First-principles data

| Formula | Symmetry | System | Functional | Remark | Substitutional energy [eV] |
|---|---|---|---|---|---|
| hexagonal SSeZn2 | P6_3mc, No. 186 | Cl on the S site, 1 in every 8 substituted | PET-OMat-S+D3(BJ) (machine-learned potential) | - | 0.7 |
| cubic Al4As3P | P-43m, No. 215 | Zn on the Al site, 1 in every 16 substituted | revPBE+D3(BJ) | doubtful | 1.3 |